DFT results

single selenium atom on an unsupported h-BN monolayer missing one nitrogen atom, the relaxed defect's two sides differ, and one is called the upper by r²SCAN+rVV10 (remark: only between two bound sites, not for getting free; leaving the opening costs more) → zero-point correction to the barrier to pass through the sheet from where it lands (from above) 0.01 eV